crystal, method, result
I4/mmm ZrAl3(001) on I-42d ZnSnAs2(110), r²SCAN+rVV10, shortest interfacial contact distance 2.67 angstrom; interface dipole Δ -0.408 eV
LaRu₂ (110)/YAlO₃ (001) interface, r²SCAN+rVV10, shortest interfacial contact distance 2.14 angstrom; interface dipole Δ -0.0712 eV
HfSiS (001)/cubic GeTe (110) interface, r²SCAN+rVV10, shortest interfacial contact distance 3.23 angstrom; interface dipole Δ 0.139 eV
"MoO₃ (100)/GaP (100) interface, lattice match 2", r²SCAN+rVV10, shortest interfacial contact distance 1.61 angstrom; interface dipole Δ 1.13 eV
LiNbO₂ (0001)/AgLaOS (001) interface, r²SCAN+rVV10, shortest interfacial contact distance 2.27 angstrom; interface dipole Δ -1.91 eV
"BaSiN₂ (010)/SiO₂ (100) [P4₃2₁2] interface, lattice match 2", r²SCAN+rVV10, shortest interfacial contact distance 1.69 angstrom
Pm-3m TmMg(100) on F-43m NbFeSb(100), r²SCAN+rVV10, shortest interfacial contact distance 2.35 angstrom; interface dipole Δ -0.525 eV
TmAu (100)/IrP₃ (100) interface, r²SCAN+rVV10, shortest interfacial contact distance 2.58 angstrom; interface dipole Δ -1.92 eV